Simulation summary

According to rSCAN, the Ti-Mn-Tl-In compound Ti6Mn3TlIn2 (Cmmm, #65) (remark: doubtful: it includes the strain energy of another functional's geometry) has an energy of mixing from Ti2MnIn and Ti2MnTl in the P4/mmm structure of 1.597 meV/atom.

At the LDA level, the Ti-Mn-Tl-In compound Ti6Mn3Tl2In (Cmmm, #65) (remark: doubtful: it includes the strain energy of another functional's geometry) shows an energy of mixing from Ti2MnIn and Ti2MnTl in the P4/mmm structure of -2.705 meV/atom.